Calculated properties

r²SCAN predicts that the (10-11) surface of Ti5CN4 (No. 166) (outermost layer Ti, subsurface N, C, Ti and Ti) has a work function φ of 3.86 eV.